First-principles data

## InSc2Y3N6 (P2/m, No. 10)
HSE06 hybrid DFT results
largest normal-mode wavenumber at the simulation cell's Brillouin-zone center: 646.3 cm-1
energy relative to the composition-weighted average of Sc5InN6 and Y5InN6 in their P2/m forms: 61.84 meV atom⁻¹

## ScAgS2 (I-42d, No. 122)
HSE06 hybrid DFT results
largest normal-mode wavenumber at the simulation cell's Brillouin-zone center: 351.8 cm-1